Compound	Symmetry	System	Method	Remark	Interaction energy of the pair (negative for attraction) [eV]
Ga₁₂Al₉Ge₂P₁₉	P1	middle pair	r²SCAN+rVV10	doubtful: it includes the strain energy of another functional's geometry	0.179
TiGa₆AlAs₈	P1	middle pair	SevenNet-0+D3(BJ) (machine-learned potential)	-	-0.182
Hg2Sb12Se7Te14	R3	far pair	rVV10	doubtful	-0.008
Ga7CoN8	P4/mmm	far pair	MACE-MPA-0 (machine-learned potential)	-	0.269
Pd₆Bi₅AsSb₂	P1	middle pair	hybrid DFT (HSE06)	doubtful: it includes the strain energy of another functional's geometry	-0.201
Pd₇AuIn₄	Cm	middle pair	DFT (PBEsol)	doubtful: the reference from which the result counts may be unsound	0.063
Cu₁₀In₅B₅As₂S₁₈	P1	middle pair	hybrid DFT (HSE06)	doubtful: it includes the strain energy of another functional's geometry	-0.242
ordered Hf₀.₅Zr₄.₅Ga₃O	Amm2	closely spaced dopants	hybrid DFT (HSE06)	doubtful: it includes the strain energy of another functional's geometry	-0.002
ordered In₇.₅Ga₄.₅Te₆Se₅As	Cm	two widely spaced dopants	rVV10	doubtful: the reference from which the result counts may be unsound	-0.117
Nb₆PtB₇	P1	closely spaced dopants	hybrid DFT (HSE06)	doubtful: it includes the strain energy of another functional's geometry	-0.379
Sc₇MoN₈	Fmmm	closely spaced dopants	DFT (PBEsol)	doubtful	-0.168
SnPt₁₁Al₄	Pm	two widely spaced dopants	DFT (r2SCAN)	doubtful: the cells may differ in a second way, such as a distortion that only some of them made, so their differences needn't come from the stated change	0.545
Sc₄Al₄SO₁₁	P1	middle pair	DFT (PBEsol)	-	-0.634
Cs8SeCl5Br2	Imma	middle pair	PET-OMat-S (machine-learned potential)	-	0.252
Mg₈C₈GeN₁₅	P1	middle pair	DFT (r2SCAN)	-	-2.472
In₇GeN₆As₂	Pmm2	two widely spaced dopants	DFT (r2SCAN)	doubtful	0.241